Simulation summary

## amorphous SiO$_{2}$ with 4.1 OH groups/nm², C atom (in a molecule with no bond to the surface; bonded to 3 H and C; 3.2 Å above the adsorbate-free surface's top heavy atom; one of 2 alike) of intact adsorbed GaEt3, adsorption density 0.69 nm⁻²
r2SCAN ΔSCF on r2SCAN+rVV10 geometries results
remark: its lab check passed, but had no case like this; one small patch, and a learned potential made the glass; the surface is metastable, as it has a lower form
core-level C 1s binding energy (from the vacuum level of the adsorbate-free surface, calibrated to one measured line): 289.28 eV

## Ru(0001) (clean surface), C atom (bonded to H and 2 C, and to Ru of the surface; one of 4 alike) of intact adsorbed benzotriazole, adsorption density 0.99 nm⁻²
PBEsol ΔSCF on r2SCAN+rVV10 geometries results
remark: its lab check passed, but had no case like this
core-level C 1s binding energy (from the Fermi level, calibrated to one measured line): 284.40 eV

## hydroxylated monoclinic HfO2(-111), with 2.3 terminal OH and 2.3 bridging OH per nm², C atom (bonded to 3 H and C; one of 2 alike) of intact adsorbed iPrOH, coverage 0.76 per nm²
HSE06 ΔSCF on r2SCAN+rVV10 geometries results
remark: its lab check passed, but had no case like this
core-level C 1s binding energy (from the vacuum level of the adsorbate-free surface, calibrated to one measured line): 290.22 eV

## Mo(110) (clean surface), C atom (in C10H24MoN3; bonded to N and 3 C; one of 2 alike) of reacted Mo(NtBu)2(NMe2)2 (split into C10H24MoN3 (on Mo) and C2H6N (on Mo)), adsorption density 0.65 nm⁻²
PBEsol ΔSCF on r2SCAN+rVV10 geometries results
remark: its lab check passed, but had no case like this; other products may be lower
core-level C 1s binding energy (from the Fermi level, calibrated to one measured line): 286.22 eV